DFT results

Task: estimate the DFT-r2SCAN result for Te-substituted Si3Ge (P-4m2, 2.08% of Ge atoms replaced, dopant density 2.5×10²⁰ cm⁻³) (non-SOC calculation, ordered alloy host at its undoped r2SCAN lattice constants, periodic neutral impurity array) (remark: not checked against measurements; the Fermi level is uncertain; the sampled k-points may miss some valleys).
Answer: Fermi level relative to the conduction band minimum 0.303 eV

Q: What does DFT-HSE06 give for an O atom (bonded to 1 Si at 1.61 Å and 1 Hf at 1.98 Å with an angle of 148°; 5.4 Å into the amorphous HfSiO4 from the interface) in a stack of (001)Si/HfSiO4 structure (remark: one small model of the interface)?
A: The IAO-derived net atomic charge q(O) in the ground state is -0.86 e.

Q: What does HSE06 on r2SCAN geometries give for an O atom (bonded to 3 In; 2.55 Å from the defect) at interstitial H (charge -1; as H on metal; nearest metals In at 1.8 Å, In at 2.2 Å, In at 2.5 Å, In at 3.0 Å and In at 3.2 Å) in amorphous In-Ga mixed oxide with a molar In-to-Ga ratio of 2:1 (remark: such values missed their lab check; a learned potential made the glass; usually not the lowest form at this charge; includes a lasting rearrangement of the glass)?
A: The C_Q(¹⁷O) is -5.20 MHz.

Task: estimate the harmonic transition-state theory on r2SCAN+rVV10//rev-vdW-DF2 result for the elementary step CH2CHCCH* + * → CHCHCCH* + H* on θ-CuAl2(001) with Al termination (remark: the same calculation in rev-vdW-DF2 missed its lab check on barriers).
Answer: log10 of the forward rate constant in s⁻¹ at 200 °C 4.2, log10 of the forward rate constant in s⁻¹ at 300 °C 5.8, log10 of the forward rate constant in s⁻¹ at 400 °C 6.9, base-10 logarithm of the per-site reverse rate constant in s⁻¹ at 300 °C and unit coverages 8.5 and log10 of the reaction probability per gas-surface collision at 300 °C 0.0

Task: estimate the PBE0-D3(BJ)//ωB97X-D3(BJ) result for the gas-phase electron-impact dissociative ionization e + Ta(SH)5 → Ta(SH)4⁺ + SH + 2e (remark: not checked against measurements).
Answer: 0 K thermochemical limit for the reaction 9.38 eV

Q: What does binary-encounter-Bethe (BEB) theory on Hartree-Fock orbitals with an ωB97M-V threshold give for gaseous Ti(NHMe)(OMe)3 (name: trimethoxo(methylamido)titanium) (remark: not checked against measurements; Hartree-Fock's electronic state may differ from DFT's)?
A: The kiz (Maxwellian, Te = 2 eV) is 4.4e-16 m³/s, the kiz (Maxwellian, Te = 3 eV) is 3.4e-15 m³/s, the kiz (Maxwellian, Te = 5 eV) is 2.3e-14 m³/s and the kiz (Maxwellian, Te = 10 eV) is 1.3e-13 m³/s.

Q: What does optB88-vdW//rev-vdW-DF2 give for the reaction HfHCl* → HfCl* + H* on Hf/N-terminated HfN(100) (remark: this method puts whole depositions too far uphill; the program warned about an electronic state)?
A: The ΔE_rxn (species adsorbed separately) is 0.97 eV.

Task: estimate the DFT-HSE06 result for polar orthorhombic (Pca2_1) ZrO2, Gd on 6.25% of cation sites, Ga on 6.25% of cation sites, compensating O vacancies on 3.12% of O sites (unstressed, one Zr28Gd2Ga2O62 special quasi-random structure, single-domain, long axis labelled 1, positive 3 along the polarization relative to the fluorite parent phase) (remark: not checked against measurements).
Answer: e31 1.39 C/m², e32 -3.31 C/m², e15 -0.09 C/m² and e24 0.81 C/m²

Task: estimate the r2SCAN with a full core hole result for an O atom (neighbours Ga at 1.80 Å (which has 4 O), Zn at 1.95 Å (4 O), Ga at 1.95 Å (5 O)) in low-density a-InGaZnO4 (ρ = 5.24 g/cm³) (sample 2, generated by quenching, no defect introduced, smeared by 1 eV, energy axis anchored to the peak position measured for ZnO) (remark: not checked against measurements; a learned potential made the glass).
Answer: X-ray absorption cross section at the single peak of the oxygen K edge 1.45 Mb

Q: What does DFT-r2SCAN give for 3C-SiC:Bi (F-43m, 0.926% of C sites, [Bi] = 4.5×10²⁰ cm⁻³) (non-SOC calculation, ordered array of neutral impurities, host at its undoped r2SCAN lattice constants) (remark: not checked against measurements)?
A: The εF − εc for rigid undoped-host bands at matched electron concentration is 0.305 eV and the Fermi-level density of states N(EF) for the same number of electrons in rigid host bands is 2.3e+21 per eV per cm³.

Task: estimate the ωB97M-V//ωB97X-D3(BJ) result for gaseous TiF4 (name: titanium tetrafluoride) (remark: not checked against measurements).
Answer: adiabatic ionisation potential (AIP) 14.38 eV, EA (vertical) 0.69 eV, EA_ad 1.76 eV and vertical detachment energy (VDE) of the anion 2.74 eV

Q: What does scalar-relativistic ωB97M-V give for a neutral F atom interacting with a neutral Ir atom in vacuum (lowest electronic state found, classical scattering, repulsive part of the potential, vs. center-of-mass energy) (remark: not checked against measurements)?
A: The momentum-transfer cross section at 100 eV is 3.01 Å², the momentum-transfer cross section at 300 eV is 1.87 Å², the momentum-transfer cross section at 1000 eV is 1.00 Å² and the momentum-transfer cross section at 3000 eV is 0.497 Å².

Task: estimate the r2SCAN + harmonic transition-state theory result for an N dangling bond (backed by two Si) near the interface of Si3N4 on the polar faces of Al0.25Ga0.75N (1.8 Å into the amorphous Si3N4 from interface 2, the N face, (000-1), of Al0.25Ga0.75N against Si3N4, total charge 0, reaction: among the atoms of N• + H2, a step that breaks N-H and N-H and forms N-Si, N-H and Si-H) (remark: one path at one site in one model; a more direct path may be much lower; the products have a lower arrangement; only H's modes are counted; no tunnelling; not checked against measurements).
Answer: H/D KIE for the reverse step at 125 °C 1.6 and H/D KIE for the reverse step at 400 °C 1.5

Q: What does detailed balance with unit sticking on r2SCAN+rVV10//rev-vdW-DF2 give for CpH adsorbed on Si-terminated ZrSi2(021) (axes c < a < b) (remark: the same calculation in rev-vdW-DF2 missed its lab check on binding energies)?
A: The desorption rate constant at 200 °C, log10(k/s⁻¹) is 0.3, the desorption rate constant at 300 °C, log10(k/s⁻¹) is 3.4 and the desorption rate constant at 400 °C, log10(k/s⁻¹) is 5.5.

Q: What does r2SCAN molecular dynamics give for one impact of a neutral 25 eV He atom on clean (100) surface of tungsten (incident along the normal, on a line that passes 0.70 Å from W at the top and 1.57 Å from W 1.5 Å below the top, slab at 0 K) (remark: one trajectory, not a mean)?
A: The maximum helium penetration past the outermost surface atom (negative if short of it) is -0.43 Å, the smallest projectile–W internuclear distance during the collision is 1.09 Å and the maximum W recoil energy in the slab is 0.84 eV.

Q: What does PBEsol + Boltzmann transport with a constant mean free path give for the La-Mg-Rh compound LaMgRh (space group Pnma, #62) (r2SCAN cell and atomic positions, with c > a > b) (remark: the same calculation in r2SCAN missed its lab check; so anisotropic that a polycrystal's value can lie far from the mean)?
A: The apparent carrier conc. n_Hall at 295 K (from magnitude of avg. RH) is 1.75 ×10²² cm⁻³ and the Hall-effect mobility at 295 K per nm of carrier mean free path is 1.30 cm²/(V s).